Calculated properties

## Ba4SnBr10 (space group I4/m)
LDA results
calculated direct band gap: 3.367 eV

## ZnSnCl6 (space group R-3)
HSE06 results
calculated direct band gap: 3.190 eV

## CuInHf2O6 (space group R3)
PBEsol results
calculated direct band gap: 1.269 eV

## C20H17ClN2O4 (space group P1)
HSE06+D3 results
calculated direct band gap: 4.286 eV

## ordered SnSe0.5Te0.5 (space group Pmn21)
HSE06 results
calculated direct band gap: 1.150 eV

## cubic titanium dioxide (space group Fm-3m)
HSE03 results
calculated direct band gap: 3.066 eV
experimental value: TiO2 (anatase, I41/amd): smallest direct gap = 3.5 eV

## Ba2Lu2S5 (space group Ima2)
B3LYP results
calculated direct band gap: 3.348 eV

## Na2CaHfTe4 (space group P2/m), +2% biaxial strain in the (010) plane
DD-PBE0 results
calculated direct band gap: 0.875 eV

## Al6C3N2 (space group R-3m)
r²SCAN0 results
calculated direct band gap: 2.161 eV

## Ba3SnO5 (space group P-43m)
HSE06 results
calculated direct band gap: 2.634 eV

## indium antimonate (InSbO4) (space group Cmmm)
LDA results
calculated direct band gap: 0.192 eV

## Rb2SrSn2S4 (space group C2/m)
SG4 results
calculated direct band gap: 0.976 eV

## C4H9NO2Te (space group P-1)
SCAN+rVV10 results
calculated direct band gap: 3.222 eV

## Be2Zn5Se2Te5 (space group R3m)
r2SCAN results
calculated direct band gap: 1.479 eV

## Rb2ZnH4 (space group I4/mmm)
DD-RSH-CAM results
calculated direct band gap: 4.308 eV

## SiI3At (space group Pmn21)
rev-vdW-DF2 results
calculated direct band gap: 1.811 eV

## ordered Sn0.5Si0.5O2 (space group P312)
HSE06 results
calculated direct band gap: 3.837 eV

## C14H14Cl2N2OHg (space group P-1), on the lattice of C14H14Cl2N2OZn
HSE06+D3 results
calculated direct band gap: 2.879 eV

## TlOBr (space group Pmmn)
HSE06+D3(BJ) results
calculated direct band gap: 1.917 eV

## BeZnSeTe (space group R3m)
HSE06 results
calculated direct band gap: 2.435 eV

## Pb3Zn4Te7 (space group Cm)
HSE06 results
calculated direct band gap: 1.575 eV

## phosphorus trifluoride (PF3) (space group Ama2)
r²SCAN+D4 results
calculated direct band gap: 6.397 eV

## CS14 (space group R-3m), at 8 GPa
RS-DDH results
calculated direct band gap: 3.156 eV

## BaPdS2 (space group Cmcm), -2% biaxial strain in the (001) plane
LDA results
calculated direct band gap: 0.525 eV